With r2SCAN+rVV10, we obtain for NaSrZrSbO6 [F-43m, No. 216] a volume of 13.0 Å³ per atom.
Calculations on MgGe2O5 [Cmcm, No. 63] with DD-r2SCANH with spin-orbit coupling yield an excess of the least direct gap over the band gap by DD-r2SCANH of 0.13 eV.
With strained cells' stresses (r2SCAN+rVV10), we obtain for AgZn3GaS5 [P1, No. 1] a longitudinal modulus, as AMSET was given it of 115 GPa.
Calculations on grossite (CaAl4O7) with a photodiode's simulation (drift-diffusion, with HSE06's gap and AMSET on r2SCAN's bands) yield a photodiode bandwidth of 2.10 GHz, a bandwidth-efficiency product of 1.99 GHz, a saturation current density of 323.8 A/cm² and a quantum efficiency at 193 nm of 95 %.
Calculations on Ir2Ag(01-11) surface [P-3m1, No. 164] with r2SCAN yield a surface energy of 1.85 J/m².
With r2SCAN+rVV10, we obtain for CuMg2InS4 [I-42m] a shear modulus of 22 GPa and a Young's modulus of 61 GPa.
With r2SCAN, we obtain for TaCo2B2(116) surface [I4/mmm, No. 139] (without spin polarization) a work function of 4.49 eV.
With r2SCAN, we obtain for Mn5Co6Al [Cmmm] a net moment of 1.67 μB per atom.
With a learned potential, harmonic, on a structure that the potential relaxed and DFT didn't, we obtain for ZnSnF4 [Cmc21] a lowest optical phonon at Γ (negative if imaginary) by a learned potential of 50 cm⁻¹, a highest phonon at Γ without the LO shift by a learned potential of 559 cm⁻¹, a lowest phonon among the waves that double the cell (negative if imaginary) by a learned potential of 39 cm⁻¹, a most imaginary phonon (negative, or 0 if there is none) by a learned potential of 0 cm⁻¹, a top of the phonon spectrum by a learned potential of 572 cm⁻¹ and a mean phonon frequency by a learned potential of 226 cm⁻¹.
With r2SCAN's bands with HSE06's correction to the gap (with spin-orbit coupling), we obtain for Cu2CdGeTeS3 [Cm] (temperature: 600, carriers: holes, doping: 19) a calculated band gap with spin-orbit coupling of 1.23 eV.
Calculations on Na4ZnTeO6 [C2, No. 5] with HSE06 yield a calculated least direct gap of 4.11 eV.
Calculations on the (001) surface of Sc3CoSi2 [Pnma] with r2SCAN yield a surface energy of 1.42 J/m².
With r2SCAN, we obtain for Zr3TaCo8(01-18) surface [R3m, No. 160] a surface energy of 2.49 J/m².
Calculations on NaSnF5 [C2/c, No. 15] with r2SCAN yield a density of 3.59 g/cm³, an energy above competing phases of 0 meV/atom and a cohesive energy of 4.07 eV/atom.
With Ziman's formula (on r2SCAN's electron-phonon coupling, with PBEsol's spin-orbit correction), we obtain for Sc3MgIr2 [P-3m1] (spin-orbit: if heavy) a rise of the phonon-limited resistivity with temperature at 300 K of 0.378 % per K.
With r2SCAN, we obtain for Ba5SbI4 [I4/m, No. 87] a shear modulus of 12 GPa and a Young's modulus of 31 GPa.
Calculations on S [P3_221, No. 154] with r2SCAN+rVV10 yield a binding energy of the indirect exciton with the ions' screening of 0.2610 eV, a binding energy of the lowest exciton with the ions' screening of 0.2610 eV, a radius of the lowest exciton with the ions' screening of 5.3 Å, a phonon energy under which nine tenths of the ions' screening lies of 53 meV and a share by which the ions weaken the binding of the lowest exciton, be it direct or indirect of 1 %.
With r2SCAN, we obtain for La2Zn5Ga3 [Ibam] a product of λ and the phonons' mean square energy of 79.8 meV² and a logarithmic mean energy of the phonons that couple in r2SCAN of 12.3 meV.
With r2SCAN, we obtain for CuGa5S8 [C2, No. 5] a shear modulus of 32 GPa and a Young's modulus of 80 GPa.
With LDA, we obtain for Ti2NbBi [P4_2/mmc, No. 131] an energy of formation of -0.12 eV per atom.
Calculations on holmium orthoferrite (HoFeO3) with Boltzmann equation in r2SCAN (remark: without scattering by spins) yield a ratio of the best direction's lattice thermal conductivity to the worst's at 300 K by the Boltzmann equation in r2SCAN of 1.08, a lattice thermal conductivity in its worst direction at 300 K by the Boltzmann equation in r2SCAN of 4.70 W/(m K) and a mean lattice thermal conductivity in r2SCAN at 300 K of 4.88 W/(m K).
Calculations on Cd3SbBr2Cl [Pm, No. 6] with HSE06 with spin-orbit coupling where it matters yield a mean electron mass of 0.23 electron masses.
Calculations on Na2Sr2Cd15(0001) surface [R-3m, No. 166] with r2SCAN (remark: perhaps lowered by a distortion) yield a surface energy of 0.60 J/m².
With r2SCAN, we obtain for SrZn4Ge2 [Cmmm, No. 65] a shear modulus of 35 GPa and a Young's modulus of 89 GPa.